Calculated properties

compound & space group & method & K0 [GPa] \\
\hline
C2 Mg1 N4 Sn1 & R-3m & PBEsol & 76 \\
Cu2CrSiSe4 & Pmn21 & MACE-MPA-0 (machine-learned potential) & 60 \\